- an As dangling bond (backed by one As, one Ga and one In) with added NH2 near the interface of Al2O3 on As-terminated In0.5Ga0.5As(001), 1.3 Å into the In0.5Ga0.5As from interface 2, the lower As-terminated (001) face of In0.5Ga0.5As against Al2O3: HISS (remark: one site in one model; shallow levels aren't counted; a lower structure may be missing; the passivant also bonds to other atoms; its depth differs with its charge) stable charge across the gap of In0.5Ga0.5As 0.00 e